amorphous In-Ga-Zn-O (In:Ga:Zn = 2:1:1), In atom (bonded to 6 O; 3.87 Å from the defect) (the lower in coupling of 2 such) at an O vacancy holding two H (charge 0; as two H on metals; the missing O was bonded to 2 In and 2 Zn; nearest metals Zn at 2.0 Å, In at 2.1 Å, In at 2.2 Å, Zn at 2.5 Å and Zn at 3.4 Å); HSE06 on r²SCAN geometries (remark: such values missed their lab check, which had only other elements; a learned potential made the glass); quadrupole coupling C_Q of ¹¹⁵In -90 MHz